Computed values

carbon on the oxygen site near the interface of a-HfO<sub>2</sub> on a-InGaZn<sub>4</sub>O<sub>7</sub>, 3.7 Å into the amorphous InGaZn4O7 from interface 1
functional: hybrid DFT (HSE06)
remark: one site in one model; shallow levels aren't counted; a nearby site is lower; a lower state of another sort isn't counted; includes a wider rearrangement of the stack
stable charge state q at E<sub>F</sub> = E<sub>V</sub> (amorphous InGaZn<sub>4</sub>O<sub>7</sub>): 6 e
q(E<sub>F</sub> = E<sub>CBM</sub>), a-InGaZn<sub>4</sub>O<sub>7</sub>: 4 e